r2SCAN+rVV10 on r2SCAN geometries predicts that one impact of a neutral 25 eV Ar atom on Si(110):H (1 H on each outermost Si) (perpendicular incidence, path 1.30 Å from H lying 1.2 Å above the top and 1.31 Å from Si lying at the top itself, slab temperature 0 K, at the time of largest force on the projectile) (remark: not checked against measurements; one trajectory, not a mean) has a potential energy (relative to the slab at rest and the projectile far away) of 14.90 eV.

PBEsol on r2SCAN geometries gives one impact of a neutral 15 eV Ar atom on chlorinated monoclinic HfO2(-111), with 2.3 terminal Cl and 6.9 bridging Cl per nm² (incident along the normal, aimed at a point 0.1 Å from the highest Hf atom, on a line that passes 0.10 Å from Hf at the top and 1.27 Å from O 1.5 Å below the top, slab at 0 K, at the moment of the greatest force on the projectile) (remark: not checked against measurements; one trajectory, not a mean) a potential energy (relative to the slab at rest and the projectile far away) of 9.62 eV.